{"formula": "Ca5ZnO6", "sg": "P2/m", "xc": "r2SCAN", "average distance from the Ca site to its 6 nearest neighbors [Å]": 2.376}